DFT results

According to DFT (r2SCAN), RbLuO2 (P63/mmc) has a calculated bandgap of 4.06 eV.
According to SCAN, L11 CuPt (biaxial ε∥ = +3%, (11-20) plane) has a calculated bandgap of 0.00 eV.
At the GW (G₀W₀@r2SCAN) level, O₃PdTe (P2₁/m) (biaxial ε∥ = -0.5%, (001) plane) shows a calculated bandgap of 1.70 eV.
According to HISS, Cd₃Hg₃Se₅Te (P3m1) ((10-10)-plane biaxial strain: -1.5%, cell clamped out of plane) has a calculated bandgap of 0.32 eV.
According to TPSS, ordered AgBr₀.₅I₁.₅ (Pm) has a calculated bandgap of 0.00 eV.
According to optB88-vdW, PdIn2 (I4/mcm) (+1.6% biaxial strain in the (100) plane) has a calculated bandgap of 0.00 eV.
According to rSCAN, CaNbO₃ (Imma) has a calculated bandgap of 0.00 eV.
At the DFT (r2SCAN) level, La3Ga2 (I4/mmm) (+3% biaxial strain in the (001) plane) shows a calculated bandgap of 0.00 eV.
According to DFT-PBEsol, TaSi4C4Sn (P3m1) has a calculated bandgap of 0.00 eV.
According to QSGW, ordered BaSe₀.₂₅Te₀.₇₅ (Cmmm) has a calculated bandgap of 2.84 eV.
Experimentally, unstrained Cu2ZnSiS4 (orthorhombic, wurtzite-derived, Pmn21) has a band gap of 3.04 eV. At the hybrid DFT (HSE06) level, CZSiS (Cu₂ZnSiS₄) (Pc) ((001)-plane biaxial strain: +1.5%, cell clamped out of plane) shows a calculated bandgap of 2.93 eV.
At the DFT (LDA) level, tungsten digermanide (WGe₂) (P6₂22) (lattice parameters set to CrGe₂ values) shows a calculated bandgap of 0.00 eV.
At the hybrid DFT (HSE06) level, AuC₂Cs (P4/mmm) shows a calculated bandgap of 2.91 eV.
At the hybrid DFT (HSE06) level, ClLaO₃Se (P2₁/m) shows a calculated bandgap of 6.30 eV.
At the optB88-vdW level, As₂In₄NP (Cm) shows a calculated bandgap of 0.00 eV.
In the lab, ZrS2 (phase not stated) shows a band gap of 1.7 eV (bulk). According to HSE06+D3(BJ), zirconium(IV) sulfide (ZrS₂) (R-3m) has a calculated bandgap of 1.26 eV.
According to hybrid DFT (HSE06), Ge2BiSbSe5 (R3m) has a calculated bandgap of 0.20 eV.
At the HSE12+SOC level, PtZn₂ (I4/mmm) (lattice parameters set to PtAu₂ values) shows a calculated bandgap of 0.00 eV.
When AgGaSe2 (chalcopyrite, I-42d) is measured, the band gap is 1.83 eV (300 K). At the r2SCANh level, silver gallium diselenide (AgGaSe₂) (P-4m2) shows a calculated bandgap of 0.91 eV.
At the HSE12s+SOC level, CuLuSn (P6₃/mmc) shows a calculated bandgap of 0.00 eV.
At the PBEsol+D3 level, ordered In₀.₂₅Ga₀.₇₅Te₀.₇₅S₀.₂₅ (P3m1) (at a pressure of 0.5 GPa) shows a calculated bandgap of 0.38 eV.
At the ωB97X level, GeSi3 (P3m1) (+2.4% biaxial strain in the (0001) plane, other dimensions held) shows a calculated bandgap of 5.17 eV.
According to hybrid DFT (HSE06), NiPdSn₄ (P4/mmm) (at a pressure of 4 GPa) has a calculated bandgap of 0.00 eV.
According to DFT (r2SCAN), Ge5S4Se (R-3m) has a calculated bandgap of 0.00 eV.